DFT results

r2SCANh predicts that VReCl6 (P-31m) has a volume of 26 Å³ per atom.
r2SCAN+rVV10 gives RbMn2AsS (Cmcm) a volume of 24 Å³ per atom.
r2SCAN+D4 gives IrTeBr (P3m1) a volume of 26 Å³ per atom.
DFT-HSE06 gives AlHTe (Pmn21) a volume of 28 Å³ per atom.